DFT results

Formula & Space group & System & Theory & Remark & Result \\
\hline
CaSnC2O6 & R-3 & - & DFT-PBEsol & - & orientationally averaged effective hole mass (harmonic average) 2.359 mₑ; G_VRH 24.61 GPa; modulus of elasticity (Hill average) 66.64 GPa; elastic constant C11 136.9 GPa; elastic constant C12 66.20 GPa \\
trigonal H2Ca2O3 & No. 164 & [11-20] axis strained by +1.6%, remaining dimensions unchanged & rev-vdW-DF2 & doubtful & orientationally averaged effective hole mass (harmonic average) 1.496 mₑ \\
rhombohedral In4KRb3P4H4 & No. 160 & - & DFT-PBEsol & doubtful: two programs disagree under PBEsol & orientationally averaged effective hole mass (harmonic average) 0.501 mₑ \\
N & C2/c & at 6 GPa & rev-vdW-DF2 & - & orientationally averaged effective hole mass (harmonic average) 2.991 mₑ \\
cubic PbCaK2Br6 & No. 225 & - & DFT-PBEsol & - & orientationally averaged effective hole mass (harmonic average) 1.002 mₑ \\
rhombohedral PtN2O2 & No. 166 & - & DFT (LDA) & - & orientationally averaged effective hole mass (harmonic average) 3.816 mₑ \\
hexagonal barium fluoride & No. 194 & under an applied pressure of 16 GPa & DFT (LDA) & - & orientationally averaged effective hole mass (harmonic average) 1.763 mₑ \\
Ca2SnSe4 & Cmmm & - & HLE17 & - & orientationally averaged effective hole mass (harmonic average) 0.541 mₑ; median of the optical transition energies 5.418 eV \\
trigonal CsGeBiI6 & No. 149 & - & DFT-r2SCAN & doubtful & orientationally averaged effective hole mass (harmonic average) 6.420 mₑ \\
tetragonal Bi2CaS4 & No. 97 & - & MS2 & - & orientationally averaged effective hole mass (harmonic average) 0.769 mₑ \\
hexagonal PtCaO3 & No. 186 & - & HLE17 & - & orientationally averaged effective hole mass (harmonic average) 2.228 mₑ \\
monoclinic Al3Ga3Sb2PAs3 & No. 8 & -1.5% [100] uniaxial strain & DFT-PBEsol & - & orientationally averaged effective hole mass (harmonic average) 0.153 mₑ; E(ε) − E(0) 1.798 meV/atom; applied uniaxial stress (σ > 0 for tension) -1.525 GPa \\
GeSi5 & P-3m1 & +2% uniaxial strain along [0001] & GFN1-xTB (tight binding) & - & orientationally averaged effective hole mass (harmonic average) 0.242 mₑ; E(ε) − E(0) 3.740 meV/atom; applied uniaxial stress (σ > 0 for tension) 2.677 GPa \\
rhombohedral Pb3MgSe2Te2 & No. 160 & biaxially strained by -1% in the (10-10) plane & DFT-r2SCAN & - & orientationally averaged effective hole mass (harmonic average) 0.172 mₑ; E(ε) − E(0) 1.467 meV/atom; average in-plane normal stress (+ tensile, − compressive) -0.769 GPa \\
Zn2Sb2O7 & C2/m & - & DFT-PBEsol & - & orientationally averaged effective hole mass (harmonic average) 2.661 mₑ \\
CaSnO3 & R-3 & - & DFT-PBEsol & doubtful & orientationally averaged effective hole mass (harmonic average) 2.165 mₑ \\